DFT results

According to DFT-r2SCAN, a (201)-oriented surface of Pt2SmSi2 in #129 has a surface energy γ of 1.5 J/m².
At the DFT-r2SCAN level, a (10-11)-oriented surface of Pt9Sc5Si7 in #174 shows a surface energy γ of 1.8 J/m².